gas-phase protonolysis of the In–Cp bond in CpIn by CH3OH, giving In(CH3O) + CpH by ωB97X-D3(BJ) => length of the newly formed In–O bond in the first product 2.01 Å, In-O Mayer BO (bond formed, product 1) 0.86, partial atomic charge (Hirshfeld) on In in product 1 0.36 e, distance between the newly bonded H and C atoms in the second product 1.11 Å, Mayer bond order between the newly bonded H and C atoms in the second product 0.92
gas-phase protonolysis of the In–Cp bond in CpIn by CH3CH2OH, giving In(CH3CH2O) + CpH by ωB97X-D3(BJ) => length of the newly formed In–O bond in the first product 2.02 Å, In-O Mayer BO (bond formed, product 1) 0.85, partial atomic charge (Hirshfeld) on In in product 1 0.34 e, distance between the newly bonded H and C atoms in the second product 1.11 Å, Mayer bond order between the newly bonded H and C atoms in the second product 0.92
intermediate in the aqueous cleavage of the In-O bond of In(OH)2(H2O)-OZn(OH)(H2O)2 (a cluster model of an oxide of In, Ga, Zn or Sn, such as IGZO or ITO) by HF, 3 further explicit waters, etchant at 1 mol/L, a path on which the metal first binds the new group; at this point: with the bond whole and a new group other than water on the metal by B3LYP-D4/C-PCM => r(In–O_leaving) 2.171 Å, new In–F bond length 2.068 Å, ∠(new ligand–central atom–leaving group) 170 °